cluster of 5 Pd atoms on Rh(111), lowest form found, unreacted with the surface | GGA-PBEsol (remark: the same calculation in r2SCAN+rVV10 missed its lab check) | energy released per atom when isolated adatoms aggregate into the cluster (positive if exothermic): 0.42 eV | excess energy per atom relative to the bulk metal: 0.31 eV | mean adsorption energy per atom relative to free atoms (positive = exothermic): 4.14 eV | fragmentation energy, N → 3 + 2 atoms, both fragments adsorbed: 0.93 eV